DFT results

| crystal | space group | system | method | remark | result |
|---|---|---|---|---|---|
| WVS₂Te₂ | P6̄m2 | magnetic ordering: ferromagnetic | r²SCAN | - | density of states within about 0.4 eV of the Fermi level 0.479 states/eV per atom; spin polarisation near the Fermi level 12.57 %; largest spin moment on one atom 1.197 μB |
| Zn₂SbTi₃O₈ | R3̄m | biaxially strained by +2% in the (101̄0) plane | HSE | - | density of states within about 0.4 eV of the Fermi level 0.198 states/eV per atom |
| Pt₂PbSn | Fdd2 | - | GGA-PBEsol | - | density of states within about 0.4 eV of the Fermi level 0.424 states/eV per atom; shear modulus (Hill average) 39.53 GPa; Young's modulus (Hill average) 107.5 GPa; Poisson's ratio (Hill average) 0.360; longitudinal speed of sound in a polycrystal 3.572 km/s; transverse speed of sound in a polycrystal 1.669 km/s |
| Ti₂Mo₈AlNi | P1̄ | at 3 GPa | r²SCAN | - | density of states within about 0.4 eV of the Fermi level 0.909 states/eV per atom |
| Mg₃HfTi₂Ag₆ | Cmmm | uniaxially strained by -2% along [100] | MS-PBEl | - | density of states within about 0.4 eV of the Fermi level 0.578 states/eV per atom; spin polarisation near the Fermi level 16.84 %; largest spin moment on one atom 1.012 μB |
| Co2Ru4Ni6Cu3 | C2/m | -2.25% uniaxial strain along [010] | HSE | doubtful: the cells may be in different spin or electronic states, so their differences needn't come from the stated change | density of states within about 0.4 eV of the Fermi level 0.399 states/eV per atom; spin polarisation near the Fermi level 1.14 %; largest spin moment on one atom 2.239 μB; energy relative to the unstrained cell 2.896 meV/atom; uniaxial stress, positive in tension -7.567 GPa |
| Ti2TaMoC3 | P-1 | +1% biaxial strain in the (010) plane | r²SCAN | - | density of states within about 0.4 eV of the Fermi level 0.420 states/eV per atom; energy relative to the unstrained cell 3.303 meV/atom; mean in-plane stress, positive in tension 4.411 GPa |
| Mg6MnAs2 | P-62m | P-62m order with 50% unlike pairs | HSE | - | density of states within about 0.4 eV of the Fermi level 0.243 states/eV per atom; spin polarisation near the Fermi level -65.58 %; largest spin moment on one atom 4.242 μB |
| Mn₃CoMoGe₃ | P6₃22 | - | GGA-PBEsol | - | density of states within about 0.4 eV of the Fermi level 0.769 states/eV per atom; spin polarisation near the Fermi level -41.26 %; largest spin moment on one atom 3.059 μB |
| MnFe₄Co₂Pd | P4/mmm | - | HSE | - | density of states within about 0.4 eV of the Fermi level 0.436 states/eV per atom; spin polarisation near the Fermi level -39.99 %; largest spin moment on one atom 3.711 μB |
| Pt₂Al | Pmma | biaxially strained by -1% in the (100) plane | r²SCAN | - | density of states within about 0.4 eV of the Fermi level 0.232 states/eV per atom; energy relative to the unstrained cell 3.644 meV/atom; mean in-plane stress, positive in tension -4.019 GPa |
| NiWSe4 | P2/c | -1.5% uniaxial strain along [100] | HSE | - | density of states within about 0.4 eV of the Fermi level 0.477 states/eV per atom |
| Al₄NP₂Sb | Ima2 | - | r²SCAN | - | density of states within about 0.4 eV of the Fermi level 0.188 states/eV per atom; energy relative to the Pm order with 46% unlike pairs 6.962 meV/atom |
| Ru₃Pd₃Al₅Sn | Cmm2 | biaxially strained by +1% in the (001) plane | r²SCAN | - | density of states within about 0.4 eV of the Fermi level 0.221 states/eV per atom; energy relative to the unstrained cell 2.948 meV/atom; mean in-plane stress, positive in tension 3.326 GPa |
| NbTiPt2S8 | C2/m | - | r²SCAN+rVV10 | - | density of states within about 0.4 eV of the Fermi level 0.285 states/eV per atom |
| Mo₁₀B₄AsP | I422 | uniaxially strained by -2% along [100] | HSE | - | density of states within about 0.4 eV of the Fermi level 0.499 states/eV per atom; energy relative to the unstrained cell 5.481 meV/atom; uniaxial stress, positive in tension -7.471 GPa |
| ZrCoSi | Pnma | - | r²SCAN+rVV10 | - | density of states within about 0.4 eV of the Fermi level 0.651 states/eV per atom |
| ZrScRu | Pmmm | - | GGA-PBEsol | - | density of states within about 0.4 eV of the Fermi level 0.816 states/eV per atom |
| ordered Ge₁.₂₅Si₁.₇₅C | Pm | - | PBEsol+D3(BJ) | - | density of states within about 0.4 eV of the Fermi level 0.092 states/eV per atom |
| RuRh2In3 | I4/mmm | +0.75% biaxial strain in the (001) plane | GGA-PBEsol | - | density of states within about 0.4 eV of the Fermi level 0.343 states/eV per atom; energy relative to the unstrained cell 1.293 meV/atom; mean in-plane stress, positive in tension 1.847 GPa |
| TiAlN2 | Cm | - | HSE | - | density of states within about 0.4 eV of the Fermi level 0.185 states/eV per atom |
| Mo₃C | Pnma | - | HISS | - | density of states within about 0.4 eV of the Fermi level 0.356 states/eV per atom |
| TaNb₂W₅ | Fmmm | - | r²SCAN | - | density of states within about 0.4 eV of the Fermi level 0.523 states/eV per atom |
| V₂W₄C₃N₃ | P3m1 | - | PBEsol+SOC | - | density of states within about 0.4 eV of the Fermi level 0.312 states/eV per atom |
| Pt₆Cu₃AlIn₂ | C2/m | - | r²SCAN | - | density of states within about 0.4 eV of the Fermi level 0.243 states/eV per atom; shear modulus (Hill average) 67.06 GPa; Young's modulus (Hill average) 180.7 GPa; Poisson's ratio (Hill average) 0.347; longitudinal speed of sound in a polycrystal 4.365 km/s; transverse speed of sound in a polycrystal 2.111 km/s |
| Ru₁₃Sn₃ | Pm3̄m | - | GGA-PBEsol | - | density of states within about 0.4 eV of the Fermi level 1.537 states/eV per atom; spin polarisation near the Fermi level -2.91 %; largest spin moment on one atom 1.359 μB |
| WSn3S3Se5 | Pm | - | rev-vdW-DF2 | - | density of states within about 0.4 eV of the Fermi level 0.313 states/eV per atom |
| W₂FePt₉ | P4/mmm | - | HISS | - | density of states within about 0.4 eV of the Fermi level 0.459 states/eV per atom; spin polarisation near the Fermi level -74.88 %; largest spin moment on one atom 3.680 μB |
| FeCo2Pt5 | Cmmm | - | GGA-PBEsol | - | density of states within about 0.4 eV of the Fermi level 1.148 states/eV per atom; spin polarisation near the Fermi level -39.86 %; largest spin moment on one atom 3.003 μB |
| TiRuPtZn | F4̄3m | - | HSE | - | density of states within about 0.4 eV of the Fermi level 0.103 states/eV per atom |
| Hf₂Ti₂Hg₂AlGa | Pmm2 | - | GGA-PBEsol | - | density of states within about 0.4 eV of the Fermi level 0.833 states/eV per atom |
| Pd₆HfGe₄ | P6̄m2 | - | HSE | - | density of states within about 0.4 eV of the Fermi level 0.246 states/eV per atom |